Crystal & Case & Method & Remark & Average high-frequency dielectric constant ε_∞ \\
\hline
tetragonal ZrO2 (P42/nmc) with cation sites 6.25% occupied by Sn and O sites 1.56% vacant, uncompensated & stress-free, one quasi-random Zr30Sn2O63 cell & DFT-PBEsol & not checked against measurements & 5.65 \\
Y-doped m-HfO2 (P21/c), 12.5 cat% Y, with 3.12% compensating O vacancies & stress-free, one quasi-random Hf28Y4O62 cell & DFT-HSE06 & not checked against measurements & 4.15 \\
polar o-Hf0.5Zr0.5O2 with 6.25% of the cations replaced by Sb and 1.56% of the O sites left vacant as compensation & stress-free, one quasi-random Hf15Zr15Sb2O63 cell & DFT-r2SCAN & not checked against measurements & 4.99 \\
tetragonal Hf0.5Zr0.5O2:La,Ta (P42/nmc, 3.12% La and 3.12% Ta relative to all cations) & stress-free, one quasi-random Hf15Zr15LaTaO64 cell & r²SCAN+rVV10 & not checked against measurements & 4.94 \\
HfO2 in the tetragonal P42/nmc structure with Sc replacing 3.12% of the cations and H replacing 1.56% of the anions & stress-free, one quasi-random Hf31ScO63H cell & r²SCAN+rVV10 & not checked against measurements & 4.78 \\
tetragonal (P42/nmc) phase of ZrO2 doped with Gd on 6.25% of cation sites, with 1.56% of the O sites vacant for charge compensation & clamped to the polar phase's (001) plane at +2% biaxial strain, in its own lowest orientation, one quasi-random Zr30Gd2O63 cell & DFT (LDA) & not checked against measurements; the tetragonal cell is distorted, and is tetragonal only on average & 5.30 \\
tetragonal (P42/nmc) phase of Hf0.5Zr0.5O2 doped with Zn on 9.38% of cation sites, with 4.69% of the O sites vacant for charge compensation & stress-free, one quasi-random Zr15Hf14Zn3O61 cell & DFT-r2SCAN & not checked against measurements; the tetragonal cell is distorted, and is tetragonal only on average & 4.77 \\
tetragonal Hf0.5Zr0.5O2:Sc,P (P42/nmc, 3.12% Sc and 3.12% P relative to all cations) & stress-free, one quasi-random Hf15Zr15ScPO64 cell & r²SCAN+rVV10 & not checked against measurements & 4.86 \\
monoclinic (P21/c) HfO2 with Al on 6.25% of the cation sites, Ti on 3.12% of the cation sites and compensating vacancies on 1.56% of the O sites & stress-free, one quasi-random Hf29Al2TiO63 cell & DFT-PBEsol & not checked against measurements & 4.90 \\
tetragonal (P42/nmc) HfO2 doped with 6.25 at.% Ce (cation basis) & clamped to the polar phase's (111) plane at -2% biaxial strain, in its own lowest orientation, one quasi-random Hf30Ce2O64 cell & DFT (LDA) & not checked against measurements; the tetragonal cell is distorted, and is tetragonal only on average & 5.21 \\
polar orthorhombic (Pca21) Hf0.5Zr0.5O2 with La on 6.25% of the cation sites and Ta on 6.25% of the cation sites & stress-free, one quasi-random Hf14Zr14La2Ta2O64 cell & DFT-PBEsol & not checked against measurements & 5.37 \\
tetragonal Hf0.5Zr0.5O2:Y,Nb (P42/nmc, 12.5% Y and 12.5% Nb relative to all cations) & stress-free, one quasi-random Hf12Zr12Y4Nb4O64 cell & DFT-HSE06 & not checked against measurements & 4.60 \\
Al-doped m-ZrO2 (P21/c), 6.25 cat% Al, with 1.56% compensating O vacancies & stress-free, one quasi-random Zr30Al2O63 cell & r²SCAN+rVV10 & not checked against measurements & 4.75 \\
m-Hf0.5Zr0.5O2 (space group P21/c) with substitutional La at 3.12% and Al at 3.12% of cation sites plus charge-compensating vacancies at 1.56% of O sites & stress-free, one quasi-random Hf15Zr15LaAlO63 cell & DFT-PBEsol & not checked against measurements & 5.07 \\
tetragonal (P42/nmc) ZrO2 doped with 9.38 at.% Ce (cation basis) & stress-free, one quasi-random Zr29Ce3O64 cell & DFT (LDA) & not checked against measurements & 5.84 \\
polar orthorhombic (Pca21) ZrO2 with 12.5% Si on the cation sites, the dopants filling adjacent cation planes in turn, normal to the a axis & stress-free, Zr28Si4O64 cell & DFT-HSE06 & not checked against measurements & 4.55 \\